{"compound": "NbMo2Se4Te2", "space_group": "Cm", "method": "r2SCAN+D3(BJ)", "enthalpy of formation [eV atom⁻¹]": -0.64}
{"compound": "In3GaN4", "space_group": "#121", "method": "DFT-r2SCAN", "C44 [GPa]": 98.38, "ν_VRH": 0.309, "empirically predicted hardness HV [GPa]": 9.935, "vL (polycrystal) [km s⁻¹]": 5.950, "S-wave velocity of the polycrystalline material [km s⁻¹]": 3.125, "Debye characteristic temperature from elastic data [K]": 426.8}
{"compound": "TiMo3Si2C6", "space_group": "#156", "system": "N substitutional on C (site 5 of 6), 1 in 24", "method": "DFT-HSE06", "remark": "doubtful: the cells may differ in a second way, such as a distortion that only some of them made, so their differences needn't come from the stated change", "ΔE_sub [eV]": -1.34}
{"compound": "Sr2Pt3Al4Ge", "space_group": "#115", "method": "DFT-r2SCAN", "density of states within about 0.4 eV of the Fermi energy [states/eV per atom]": 0.460}
{"compound": "Mn2FeSi", "space_group": "#139", "system": "neutral Mn-on-Fe antisite, 32-atom cell", "method": "DFT-r2SCAN", "average outward displacement of the defect's nearest neighbors [angstrom]": 0.070, "largest displacement magnitude among host-lattice atoms [angstrom]": 0.078}
{"compound": "VMo4Si3", "space_group": "#140", "system": "(101) facet, 10.7 Å film", "method": "DFT (LDA)", "remark": "doubtful: it includes the strain energy of another functional's geometry", "surface energy σ [J m⁻²]": 2.91}
{"compound": "Co2Al3", "space_group": "I4/mmm", "system": "Mn substituting for Co, 1 in 10", "method": "HISS", "density of states within about 0.4 eV of the Fermi energy [states/eV per atom]": 0.184, "spin polarisation near the Fermi level [%]": 16.69, "total spin magnetic moment of the cell [μB]": 9.627, "largest local spin magnetic moment μ_spin [μB]": 3.606}
{"compound": "Na4Ag2I5Cl", "space_group": "C2/m", "method": "MACE-MPA-0 (machine-learned potential)", "Debye characteristic temperature from elastic data [K]": 120.9}
{"compound": "La3FeC3", "space_group": "#63", "system": "(001) facet, 5.4 Å film", "method": "DFT-PBEsol", "surface energy σ [J m⁻²]": 0.93}
{"compound": "CaLa2ZrO6", "space_group": "#148", "system": "(11-20) facet, 8.9 Å film", "method": "DFT-r2SCAN", "calculated minimum direct energy gap [eV]": 3.927}
{"compound": "InAl2As3", "space_group": "#31", "system": "(010) facet, 12.4 Å film", "method": "DFT (LDA)", "conduction band minimum below the vacuum level [eV]": 4.32}
{"compound": "LaAg2Zn", "space_group": "#166", "method": "HSEsol+SOC", "calculated VBM–CBM gap [eV]": 0.00}